{"formula": "H–Si(100)(2×1) with one Si–H bond per dimer atom", "case": "band of the Si-H stretch of SiH bonded to three Si (2 modes per cell) at the reacting site before the step Si-H* + HfCp(NMe2)3 → Si-Hf(C5H5)(NMe2)2* + HNMe2, supercell cross-section 1.2 nm²", "xc": "r²SCAN+rVV10", "harmonic wavenumber (intensity-weighted mean) [cm-1]": 2156, "anharmonic wavenumber (Morse estimate) [cm-1]": 2075, "harmonic wavenumber with D in place of H [cm-1]": 1551}
{"formula": "hydroxylated α-cristobalite SiO2(101) (single silanols, 4.9 OH/nm²)", "case": "band of the Si-O stretch of OH bonded to Si (the lower in wavenumber of 2 such; one mode per cell) at the reacting site after the step O-SiH3* + H2O → O-SiH2(OH)* + H2 (earlier: SiH3(NiPr2) binds at O-H and loses NiPr2 as HNiPr2), supercell cross-section 1.6 nm²", "xc": "PBEsol", "remark": "such values missed their lab check in r2SCAN+rVV10; the product may have lower forms", "harmonic wavenumber [cm-1]": 842}